Crystal; Theory; Remark; Result
OSiO(ads) → SiO(ads) + O(ads) on Al3Sc(111) with mixed Al/Sc termination; harmonic transition-state theory on rev-vdW-DF2; this method missed its lab check on barriers; "log10 of the forward rate constant in s⁻¹ (200 °C) 10.0; log10 of the forward rate constant in s⁻¹ (300 °C) 10.4; log10 of the forward rate constant in s⁻¹ (400 °C) 10.7; log10 of the backward rate constant in s⁻¹ (300 °C, per site at unit coverages) 8.6"
the reaction SiCl3N(CH3)2* → N(CH3)2* + SiCl3* on Si-terminated PtSi(011) (axes b < a < c); harmonic transition-state theory on rev-vdW-DF2; this method missed its lab check on barriers; "log10 of the forward rate constant in s⁻¹ (200 °C) 6.1; log10 of the forward rate constant in s⁻¹ (300 °C) 7.2; log10 of the forward rate constant in s⁻¹ (400 °C) 8.0; log10 of the backward rate constant in s⁻¹ (300 °C, per site at unit coverages) -3.9; log10 of the reaction probability per collision from the gas (300 °C) -4.2"